| compound | symmetry | method | remark | energy of mixing ΔE_mix (reference states: SrTiO3 and SrHfO3, both in space group Pm-3m) [meV per atom] |
|---|---|---|---|---|
| Sr2HfTiO6 | Fm-3m | PBE+U | doubtful: the cell and its end members may not have kept one structure | 1.524 |